Calculated properties

formula; symmetry; theory; average net Bader charge per Hf atom [e]; average net Bader charge per Ta atom [e]; average net Bader charge per Ga atom [e]
Ga4Ta3Hf2; P21/c; r2SCAN; 1.43; 0.62; -1.18